First-principles data

When the gas-phase reaction CoH(CO)4 → CoH(CO)3 + CO is calculated with PBE0-D3(BJ), the Co-C bond length to the leaving ligand in the reactant is 1.782 Å, the total Wiberg-Mayer bond order to the leaving ligand is 0.69, the compliance-based force constant of the bond that breaks is 285 N/m, the atoms-in-molecules (AIM) charge on the leaving ligand in the reactant is -0.10 e and the electronic dissociation energy with fragments kept at their geometries in the reactant is 214 kJ mol⁻¹.

When the gas-phase reaction CoCp(C2H4)2 → CoCp(C2H4) + C2H4 is calculated with PBE0-D3(BJ), the Co-C bond length to the leaving ligand in the reactant is 2.006 Å, the total Wiberg-Mayer bond order to the leaving ligand is 1.01, the atoms-in-molecules (AIM) charge on the leaving ligand in the reactant is -0.20 e and the electronic dissociation energy with fragments kept at their geometries in the reactant is 142 kJ mol⁻¹.

We ran PBE0-D3(BJ) on the gas-phase reaction Co(CO)2(NO)(NMe3) → Co(CO)(NO)(NMe3) + CO and found that its Co-C bond length to the leaving ligand in the reactant is 1.794 Å, its total Wiberg-Mayer bond order to the leaving ligand is 0.77, its compliance-based force constant of the bond that breaks is 240 N/m, its atoms-in-molecules (AIM) charge on the leaving ligand in the reactant is -0.22 e and its electronic dissociation energy with fragments kept at their geometries in the reactant is 174 kJ mol⁻¹.

We ran PBE0-D3(BJ) on the gas-phase reaction Co(SiCl3)(CO)4 → Co(SiCl3)(CO)3 + CO and found that its Co-C bond length to the leaving ligand in the reactant is 1.780 Å, its total Wiberg-Mayer bond order to the leaving ligand is 0.67, its compliance-based force constant of the bond that breaks is 281 N/m, its atoms-in-molecules (AIM) charge on the leaving ligand in the reactant is -0.07 e and its electronic dissociation energy with fragments kept at their geometries in the reactant is 210 kJ mol⁻¹.